First-principles data

Compound & Symmetry & Case & Method & Shortest distance between the two C atoms [Å] \\
\hline
rhombohedral Mg$_7$Ge$_7$C$_2$N$_{12}$ & R-3 & dopants on mutually distant sites & DFT-PBEsol & 5.051 \\